Compound & Symmetry & Case & Functional & Remark & Magnetization M [μB per atom] \\
\hline
FeRhPdZn & F-43m, No. 216 & (110) face, film 8.4 angstroms in thickness & r2SCAN+rVV10 & - & 1.03 \\
VCo2Ga & Fm-3m & (110) surface, 4.0 Å film & r2SCAN & doubtful & 0.07 \\
RhSe2O8 & C2/m, No. 12 & - & vdW-DF & - & 0.09 \\
WRhNi6 & I4/mmm, No. 139 & (100) face, film 9.1 angstroms in thickness & PBEsol & - & 0.10 \\